Calculated properties

According to PET-MAD-S 1.6 (machine-learned potential), TaMoSi2 (space group Pmm2) (remark: doubtful: it relaxed to a cell whose proportions differ from the given one's by over 8%) has a bulk modulus of 185 GPa. At the MACE-MPA-0 (machine-learned potential) level, tetragonal AuNi2Zn (space group I-4m2, tetragonal) shows a bulk modulus of 150 GPa. According to PET-OMat-S (machine-learned potential), monoclinic Ca4Pd4ZnCd (space group C2/m, monoclinic) has a bulk modulus of 59 GPa. At the MACE-MPA-0 (machine-learned potential) level, Rb3NbO4 (space group I4/mmm) shows a bulk modulus of 67 GPa. According to PBEsol, orthorhombic Ru2GeSb (space group Pmc21, orthorhombic) has a bulk modulus of 173 GPa. At the HSE06 level, Mg2NbPd3 (space group P4/mmm) shows a bulk modulus of 128 GPa. At the SevenNet-l3i5 (machine-learned potential) level, rhombohedral Ga7N2P5 (space group R3m, rhombohedral) shows a bulk modulus of 87 GPa. At the MACE-MPA-0 (machine-learned potential) level, orthorhombic PtPdAgIn (space group Pmmm, orthorhombic) shows a bulk modulus of 128 GPa.